compound  space group  functional  theoretical band gap E$_{g}$ [eV]
ScRhPtZn  F$\bar{4}$3m, cubic  LDA  0.0